Simulation summary

compound, space group, case, observed, functional, remark, result
rock-salt AlAs, Fm-3m, -, "AlAs (F-43m): shear modulus = 42.4 GPa, Young's modulus = 116 GPa", r²SCAN, -, density of states within about 0.2 eV of the Fermi level 0.353 states/eV per atom; mean Fermi velocity 7.338 10⁵ m/s; shear modulus (Hill average) 40.90 GPa; Young's modulus (Hill average) 106.7 GPa; energy relative to the zinc blende structure 368.8 meV/atom
ReSe4Ti, P-6m2, -, -, GGA-PBEsol, -, density of states within about 0.2 eV of the Fermi level 0.748 states/eV per atom; largest spin moment on one atom 0.000 μB
FeMnPd6, P4/mmm, +1.5% isotropic strain within the (001) plane, -, GGA-PBE, -, density of states within about 0.2 eV of the Fermi level 0.702 states/eV per atom; spin polarisation near the Fermi level -16.93 %; largest spin moment on one atom 3.740 μB
GaInNAs, R3m, at 1 GPa, -, PBE+rVV10L, -, density of states within about 0.2 eV of the Fermi level 0.241 states/eV per atom
F2FeS2V, Pmm2, -, -, SCAN, -, density of states within about 0.2 eV of the Fermi level 0.586 states/eV per atom; spin polarisation near the Fermi level 6.63 %; largest spin moment on one atom 2.908 μB
Mo3Ta, Cmmm, -, -, r²SCAN, -, density of states within about 0.2 eV of the Fermi level 0.441 states/eV per atom; mean Fermi velocity 7.295 10⁵ m/s
Co2RuSi4Zr, Pm, external pressure of 8 GPa, -, GGA-PBEsol, -, density of states within about 0.2 eV of the Fermi level 0.478 states/eV per atom
AlBP2, P-3m1, -, -, TPSS, -, density of states within about 0.2 eV of the Fermi level 0.281 states/eV per atom
AuBr4Ga, Cmmm, -, -, r2SCAN+rVV10, -, density of states within about 0.2 eV of the Fermi level 0.146 states/eV per atom
SiC, P63/mmc, -, -, DFT-LDA, -, density of states within about 0.2 eV of the Fermi level 0.127 states/eV per atom
γ-AlTi, -, +2% uniaxial deformation along [100], -, revTPSS, -, "density of states within about 0.2 eV of the Fermi level 0.869 states/eV per atom; mean Fermi velocity 3.797 10⁵ m/s; energy relative to the unstrained cell 3.169 meV/atom; uniaxial stress, positive in tension 3.095 GPa"
HfNTi, Pmn2_1, +3.6% uniaxial deformation along [010], -, r²SCAN, "doubtful: the average over energy may be far from the value at the Fermi level itself, and can even change the other way", density of states within about 0.2 eV of the Fermi level 0.446 states/eV per atom
Ag6InZn, P4/mmm, -1.6% uniaxial deformation along [100], -, GGA-PBE, -, "density of states within about 0.2 eV of the Fermi level 0.297 states/eV per atom; energy relative to the unstrained cell 0.692 meV/atom; uniaxial stress, positive in tension -0.571 GPa"
AsMnRu, P-62m, -1.5% isotropic strain within the (0001) plane, -, LAK, -, "density of states within about 0.2 eV of the Fermi level 0.238 states/eV per atom; spin polarisation near the Fermi level -36.32 %; largest spin moment on one atom 3.985 μB; energy relative to the unstrained cell 6.064 meV/atom; mean in-plane stress, positive in tension -4.385 GPa"
Fe2MnNi2Pt3, Cmmm, -, -, DFT-LDA, -, density of states within about 0.2 eV of the Fermi level 1.002 states/eV per atom; spin polarisation near the Fermi level -22.41 %; largest spin moment on one atom 2.998 μB
FeB-type GeZr, -, -, -, DFT-LDA, -, density of states within about 0.2 eV of the Fermi level 0.232 states/eV per atom
NbS2, -, sheet, -, GFN1-xTB (tight binding), -, density of states within about 0.2 eV of the Fermi level 1.171 states/eV per atom
Co3RhRu4, Pmm2, +2% isotropic strain within the (001) plane, -, GGA-PBEsol, -, "density of states within about 0.2 eV of the Fermi level 1.206 states/eV per atom; spin polarisation near the Fermi level -0.55 %; largest spin moment on one atom 1.154 μB; mean in-plane stress, positive in tension 10.35 GPa"
MoN2Nb, P6_3/mmc, +3% isotropic strain within the (0001) plane, -, GGA-PBEsol, -, density of states within about 0.2 eV of the Fermi level 0.373 states/eV per atom
Ti2Ru4PtAl3, R3m, "+3% uniaxial strain along [0001], other dimensions held", -, r2SCAN+rVV10, -, "density of states within about 0.2 eV of the Fermi level 0.337 states/eV per atom; energy relative to the unstrained cell 13.65 meV/atom; uniaxial stress, positive in tension 10.28 GPa"
ReSSe, P63mc, -, -, PBE+D3(BJ), -, density of states within about 0.2 eV of the Fermi level 0.724 states/eV per atom
Hf2Se6Ti, P-3m1, -, -, GGA-PBEsol, doubtful, density of states within about 0.2 eV of the Fermi level 0.173 states/eV per atom
AsB3GaN3, Cm, using the GaB3N3P cell parameters, -, PBE+D3(BJ), doubtful, density of states within about 0.2 eV of the Fermi level 0.065 states/eV per atom
Fe2O3, R-3c, "+2% uniaxial deformation along [11-20], cell otherwise fixed", "unstrained Fe2O3 (α, corundum, R-3c): ordered moment = 5 μB (for Fe, approximate, neutron diffraction)", GGA-PBE, -, "density of states within about 0.2 eV of the Fermi level 0.783 states/eV per atom; spin polarisation near the Fermi level -96.15 %; largest spin moment on one atom 0.950 μB; energy relative to the unstrained cell 2.798 meV/atom; uniaxial stress, positive in tension 6.220 GPa"